First-principles data

compound, space group, case, theory, remark, result
Sc4Sb3Se, Cmmm, -, r²SCAN, -, superconducting temperature at other mu star (0.10) 0.00 K; superconducting temperature at other mu star (0.16) 0.00 K
CoRu3, "P-6m2, no. 187", at 300 K, r²SCAN, -, frequency below which heat is carried (50%) 155 cm-1; frequency below which heat is carried (90%) 215 cm-1
langasite Ba3Fe3NbSi2O14, -, -, r²SCAN+U, -, calculated band gap 2.92 eV
Mg2ZnMoO6, "R3, no. 146", -, r²SCAN, signs depend on the cell's orientation, piezoelectric stress coefficient (e11) -0.46 C/m²; piezoelectric stress coefficient (e14) 0.53 C/m²; piezoelectric stress coefficient (e15) -0.80 C/m²; piezoelectric stress coefficient (e22) -0.13 C/m²; piezoelectric stress coefficient (e31) -1.54 C/m²; piezoelectric stress coefficient (e33) -2.81 C/m²
CaAlSiO4(OH), P212121, at 600 K, r²SCAN, -, lattice thermal conductivity 4.3 W/(m K); isotopically pure lattice thermal conductivity 4.3 W/(m K); lattice thermal conductivity in 100 nm grains 3.6 W/(m K); lattice thermal diffusivity 1.2 mm²/s; isochoric heat capacity 3.62 MJ/(m³ K); heat capacity weighted anharmonic linewidth percent of frequency 3.1
Ag3NSeO3, "R3c, no. 161", "Ag 3d level, reference: silver, in space group 225", r²SCAN, -, binding energy from the valence band top 367.35 eV; binding energy shift -0.95 eV; initial state part of the shift -2.15 eV; screening part of the shift 1.20 eV
Li3BP2O8, "P-1, no. 2", -, r²SCAN, without LO-TO splitting, top optical phonon 1206 cm-1
zirconium disulfide, "Fd-3m, no. 227", at 600 K, r²SCAN, -, frequency below which heat is carried (50%) 41 cm-1; frequency below which heat is carried (90%) 83 cm-1